Simulation summary

With GGA-PBEsol, we obtain for Ta2Ni3Rh in R-3m an elastic constant C44 of 116.3 GPa, a Poisson's ratio (Hill average) of 0.304, a longitudinal speed of sound in a polycrystal of 5.510 km/s, a transverse speed of sound in a polycrystal of 2.922 km/s and an elastic Debye temperature of 411.9 K.
Calculations on Ba2LaRuO6 in R-3 (under uniaxial strain of -2% in the [11-20] direction) with HSE06 hybrid DFT (remark: not the ground state) yield a calculated band gap of 2.2 eV.
With SevenNet-0 (machine-learned potential), we obtain for RbLaPbF6 in P3 (remark: without LO-TO splitting) a highest zone-center phonon frequency of 365 cm⁻¹.
Calculations on Rb2Ga2SiGe in P-6m2 ((0001) biaxial strain, ε = +3%) with MACE-MPA-0 (machine-learned potential) yield a volume of 31 Å³ per atom.
Calculations on LiZn2ScSe4 in I-42m (at 0.5 gigapascals) with PBEsol0 yield a calculated band gap of 3.9 eV.
Calculations on CaPd3Ge in P4mm with HSE06 hybrid DFT yield a lowest optical phonon at the zone centre (negative if imaginary) of 92.74 cm⁻¹.
With DD-r2SCANH, we obtain for HgZnS2 in Pna2_1 ((001) biaxial strain, ε = -1%) a calculated band gap of 2.0 eV.
Calculations on BaPtGa3 in I4mm with TM yield a density of states within about 0.2 eV of the Fermi level of 0.477 states/eV per atom.
With CHGNet 0.3.0 (machine-learned potential), we obtain for CuInSSe in I2_12_12_1 (under uniaxial strain of -1.5% in the [001] direction) a lowest optical phonon at the zone centre (negative if imaginary) of 41.49 cm⁻¹.
Calculations on MoNi2Al in P4/mmm with DFT-LDA yield a calculated band gap of 0.0 eV.
Calculations on HgAlSI in P3m1 with vdW-DF3-opt2 yield a volume of 29 Å³ per atom.
With CHGNet 0.3.0 (machine-learned potential), we obtain for Gd2BiO2 in I4/mmm (+2% biaxial strain in the (001) plane, other dimensions held) an energy relative to the unstrained cell of 7.836 meV/atom and a mean in-plane stress, positive in tension of 2.852 GPa.
With SCAN, we obtain for LaTaNbIr2 in F222 a calculated band gap of 0.0 eV.
Calculations on CuGeTe in Pmn2_1 (at the lattice parameters of PdGeTe) with HISS+SOC yield a density of states within about 0.2 eV of the Fermi level of 0.371 states/eV per atom.
Calculations on Tl2In2Br5Cl in P1 with r2SCAN meta-GGA (remark: doubtful) yield a mean electron effective mass of 0.45 electron masses.
Calculations on PdNiO2 in R-3m ((0001) biaxial strain, ε = -0.5%) with HSE06 hybrid DFT (remark: without LO-TO splitting) yield a highest zone-center phonon frequency of 644 cm⁻¹.
Calculations on B2S2O9 in C2 with SCAN+rVV10 yield a volume of 10 Å³ per atom.
Calculations on Cs4ClBr3 in Pm-3m (at the lattice parameters of Fr4ClBr3) with r2SCAN meta-GGA yield a static dielectric constant of 7.
Calculations on Al6P2AsSb3 in P3m1 ((11-20) biaxial strain, ε = +1.5%) with HSE06 hybrid DFT yield a volume of 26 Å³ per atom.
With TM, we obtain for Ti4CuAl3 in P4/mmm (remark: doubtful: it includes the strain energy of another functional's geometry) a formation energy of -0.3 eV per atom.
With r2SCAN meta-GGA, we obtain for SrPdH2 in R-3m (on the lattice of BaPdH2) (remark: without LO-TO splitting) a highest zone-center phonon frequency of 1815 cm⁻¹.
Calculations on CoNiTe2O2 in P4mm ((001) biaxial strain, ε = +2.4%) with GGA-PBEsol yield a strain normal to the (001) plane of -3.228 %.
Calculations on CdSiN2 in I-42d ((001) biaxial strain, ε = +2.4%) with DFT-LDA yield a lowest optical phonon at the zone centre (negative if imaginary) of 121.8 cm⁻¹, a mean electronic relative permittivity of 5.818, a long-wavelength refractive index (mean over directions) of 2.412 and a birefringence (extraordinary less ordinary index) of -0.076.
With GGA-PBEsol, we obtain for KNaZn2Sb2 in P-3m1 a mean electron effective mass of 0.06 electron masses.
Calculations on Pb2Si3C4Ge in R3m (at 6 gigapascals) with HSEsol yield a calculated band gap of 0.0 eV.
Calculations on Hf3CN2 in P-62m (on the lattice of Nb3CN2) with r2SCAN+D3(BJ)-ATM yield a density of states within about 0.2 eV of the Fermi level of 0.583 states/eV per atom.
With HSE06 hybrid DFT, we obtain for Bi2Te2Se in Immm a calculated band gap of 0.5 eV. When Bi2Te2Se (R-3m) is measured, the band gap is 0.3 eV (n-type).
Calculations on Nb5Cr in Cmmm (at 10 gigapascals) with PET-OMat-S (machine-learned potential) yield a lowest optical phonon at the zone centre (negative if imaginary) of 126.7 cm⁻¹.
Calculations on Ca2AuMg in P4/mmm with r2SCAN meta-GGA yield a density of states within about 0.2 eV of the Fermi level of 0.768 states/eV per atom and a mean Fermi velocity of 5.124 10⁵ m/s.
With GGA-PBEsol, we obtain for FeZnSn2O6 in R3 a calculated band gap of 0.0 eV.
With GGA-PBEsol, we obtain for Cd2GeTe4 in I-4 (at the lattice parameters of Hg2GeTe4) (remark: without LO-TO splitting) a highest zone-center phonon frequency of 231 cm⁻¹.
With r2SCAN meta-GGA, we obtain for VRuCoSi3 in R3m ((0001) biaxial strain, ε = +1%) a density of states within about 0.2 eV of the Fermi level of 0.673 states/eV per atom, an energy relative to the unstrained cell of 2.998 meV/atom and a mean in-plane stress, positive in tension of 3.126 GPa.